Computed values

- Zn<sub>4</sub>Se<sub>3</sub>S (space group No. 215), at a temperature of 600 K: r²SCAN 50% quantile of the κ<sub>L</sub>-weighted phonon frequency distribution 38 1/cm, 90% quantile of the κ<sub>L</sub>-weighted phonon frequency distribution 91 1/cm
- Ag2In2Te3S (space group C2): r2SCAN+rVV10 and r2SCAN 46 component of the elastic stiffness tensor in Voigt notation -0.3 GPa
- Ga<sub>2</sub>SrTe<sub>4</sub> (space group No. 97): HSE06 with spin–orbit coupling intrinsic a-axis thermopower at 600 K -463 uV/K, intrinsic a-axis thermopower at 900 K -316 uV/K, undoped c-axis Seebeck coefficient at 600 K 25 uV/K, undoped c-axis Seebeck coefficient at 900 K -48 uV/K
- MgP2 (space group Pna21), at 300 K: r²SCAN frequency ω at which the normalized cumulative κ<sub>L</sub> of 100 nm grains reaches 50% 79 1/cm, frequency ω at which the normalized cumulative κ<sub>L</sub> of 100 nm grains reaches 90% 195 1/cm
- Ba<sub>3</sub>Se<sub>2</sub>S (space group No. 71), negative charge carriers (e⁻): r2SCAN with spin–orbit coupling thermoelectric power at 600 K and a carrier density of 1e+18 cm⁻³ -589 uV/K, thermoelectric power at 600 K and a carrier density of 1e+19 cm⁻³ -391 uV/K, thermoelectric power at 600 K and a carrier density of 1e+20 cm⁻³ -201 uV/K, thermoelectric power at 600 K and a carrier density of 1e+21 cm⁻³ -63 uV/K
- AlBa<sub>2</sub>H<sub>7</sub> (space group No. 15): r²SCAN mean onsite force constant of the barium atoms 82 N/m, mean onsite force constant of the aluminum atoms 244 N/m, mean onsite force constant of the hydrogen atoms 58 N/m
- VAg<sub>5</sub>S<sub>4</sub>F<sub>2</sub> (space group No. 38): HSE06 with spin–orbit coupling intrinsic Seebeck coefficient at 600 K with DOS scattering -479 uV/K, intrinsic Seebeck coefficient at 900 K with DOS scattering -320 uV/K
- Be<sub>5</sub>Te<sub>3</sub>Se<sub>2</sub> (space group No. 119), negative charge carriers (e⁻): HSE06 with spin–orbit coupling highest power factor normalised by the relaxation time at 300 K with a Seebeck coefficient of magnitude no less than 100 microvolts per K 6.0 ×10¹⁰ W/(m K² s)
- Mn<sub>3</sub>CdBr<sub>8</sub> (space group No. 166), at a temperature of 300 K: r2SCAN+U+rVV10 50% quantile of the κ<sub>L</sub>-weighted phonon frequency distribution 33 1/cm, 90% quantile of the κ<sub>L</sub>-weighted phonon frequency distribution 78 1/cm
- orthorhombic K<sub>3</sub>SbS<sub>4</sub>, negative charge carriers (e⁻): HSE06 with spin–orbit coupling thermoelectric power at 900 K and a carrier density of 1e+18 cm⁻³ -679 uV/K, thermoelectric power at 900 K and a carrier density of 1e+19 cm⁻³ -481 uV/K, thermoelectric power at 900 K and a carrier density of 1e+20 cm⁻³ -286 uV/K, thermoelectric power at 900 K and a carrier density of 1e+21 cm⁻³ -102 uV/K
- Fe7(AsO4)6 (space group P-1): r2SCAN+U formation energy from the elements -1.56 eV/atom
- TbCsSiS<sub>4</sub> (space group No. 19): r2SCAN and r2SCAN+rVV10 static ε<sub>r</sub> 8.9
- In<sub>3</sub>Co (space group No. 136): r²SCAN unscreened plasma frequency 2.3 eV, r.m.s. band velocity at the Fermi level 0.43 ×10⁶ m/s, total density of states at E<sub>F</sub> (spin up + spin down) 0.22 per eV per atom, electron–phonon mass-enhancement parameter λ 0.20, transport electron-phonon coupling constant 0.20, energy below which phonons contribute 50% of the transport coupling constant λ<sub>tr</sub> 12 meV
- GaAu<sub>2</sub>NiO<sub>6</sub> (space group No. 15), at a temperature of 300 K: r2SCAN+U κ<sub>L</sub> ∥ a (within one 100 nm grain) 7.2 W m⁻¹ K⁻¹, b-axis κ<sub>ph</sub> within one 100 nm crystallite 8.7 W m⁻¹ K⁻¹, lattice thermal conductivity κ<sub>L</sub> of an individual 100 nm crystallite along the c axis 4.4 W m⁻¹ K⁻¹
- InYO<sub>3</sub> (space group No. 185): r²SCAN spontaneous polarization P<sub>s</sub> 8.6 μC cm⁻², ferroelectric switching barrier (upper bound) 4.8 meV per atom, upper bound to the double-well depth of the polar distortion 4.8 meV per atom, upper bound on the theoretical polarization switching field 9.8 MV/cm, E<sub>nonpolar</sub> − E<sub>polar</sub> 4.8 meV per atom
- NiBiSr<sub>2</sub>O<sub>6</sub> (space group No. 87): r2SCAN+U 298 K rms displacement ⟨u_c²⟩^(1/2) of strontium atoms 0.089 Å, r.m.s. amplitude of thermal vibration of Sr transverse to the c-axis at T = 298 K 0.085 Å, 298 K rms displacement ⟨u_c²⟩^(1/2) of bismuth atoms 0.055 Å, r.m.s. amplitude of thermal vibration of Bi transverse to the c-axis at T = 298 K 0.059 Å, 298 K rms displacement ⟨u_c²⟩^(1/2) of nickel atoms 0.073 Å, r.m.s. amplitude of thermal vibration of Ni transverse to the c-axis at T = 298 K 0.055 Å